Calculated properties

According to r²SCAN, rhombohedral C2LuTa (R-3m) has a formation energy of -0.75 eV per atom. According to r2SCAN+rVV10, RuC (F-43m) has a formation energy of 0.38 eV per atom. According to r²SCAN, hexagonal HfReSi (P-62m) has a formation energy of -0.85 eV per atom. At the r²SCAN level, Ti2InB2 (P-6m2) shows a formation energy of -0.80 eV per atom. According to r²SCAN, trigonal CRe8W (P3m1) has a formation energy of 0.01 eV per atom. According to r²SCAN, CaYAl6 (P4/mmm) has a formation energy of -0.29 eV per atom. At the r²SCAN level, cubic BRh6Zr2 (Fm-3m) shows a formation energy of -0.88 eV per atom. According to r2SCAN+rVV10, Ir4TeSe5 (P21212) has a formation energy of -0.28 eV per atom. According to r²SCAN, Hf3Rh2Pd5Ag10 (P4/mmm) has a formation energy of -0.41 eV per atom. According to r²SCAN, monoclinic Al6Ba2SnTe12 (C2) has a formation energy of -0.86 eV per atom. At the r²SCAN level, triclinic B4Be3La2O14Si (P1) shows a formation energy of -3.04 eV per atom. At the r2SCAN+rVV10 level, tetragonal Al2AuCuTe4 (I-42m) shows a formation energy of -0.34 eV per atom. At the r²SCAN level, tetragonal PbO2 (lead dioxide) (I4/m) shows a formation energy of -0.89 eV per atom. In experiments on PbO2 (rutile, P42/mnm), the formation enthalpy is -277 kJ/mol (298 K). At the r²SCAN level, orthorhombic Cd2Li (Immm) shows a formation energy of -0.21 eV per atom. At the r²SCAN level, LiMg2TaN3F (Amm2) shows a formation energy of -1.70 eV per atom. At the r²SCAN level, monoclinic BaCaN3Ta (Cc) shows a formation energy of -1.37 eV per atom. According to HSE06, rhombohedral KSbSn (R3m) has a formation energy of -0.38 eV per atom. According to r2SCAN+rVV10, orthorhombic ordered In0.2Al0.8N (Cmc2_1) has a formation energy of -1.35 eV per atom. At the HSE06+D3 level, WSeS (R3m) shows a formation energy of -0.77 eV per atom. At the r²SCAN level, marcasite LiO2 (Pnnm) shows a formation energy of -0.99 eV per atom. At the r2SCAN+U level, orthorhombic CaO4Ti2 (Cmcm) shows a formation energy of -3.28 eV per atom. According to HSE06, orthorhombic CsF2GaO (Pbcm) has a formation energy of -2.53 eV per atom. At the r²SCAN level, Cs3Ag (Cmcm) (no spin) shows a formation energy of 0.04 eV per atom. At the r2SCAN+U level, La2Gd2Cu2TiO10 (P21/c) shows a formation energy of -3.05 eV per atom.